DFT results

LAK on r2SCAN geometries run on InGaZnO4 (amorphous, quench rate = 3 K/ps), O atom (bonded to 2 In, 1 Ga and 1 Zn at 1.91 to 2.20 Å), pristine, quenched model 1 (remark: such values missed their lab check; a learned potential made the glass) finished: quadrupole coupling C_Q of ¹⁷O = 3.49 MHz